First-principles data

Calculations on a neutral Ge interstitial in Mn2Ga2Ge (P-3m1) (30-atom cell) with vdW-DF-cx yield a DOS near E<sub>F</sub> (about ±0.4 eV) of 0.554 states/eV per atom, a near-E<sub>F</sub> spin polarization of 1.18 %, a total magnetization of the cell of 24.32 μ_B and a highest spin moment of any atom of 2.752 μ_B.
Calculations on the neutral V<sub>As</sub> defect in MgRh<sub>6</sub>SiAs<sub>3</sub> (P-6m2) (periodic cell with 33 atoms) with SG4 yield a DOS near E<sub>F</sub> (about ±0.4 eV) of 0.499 states/eV per atom.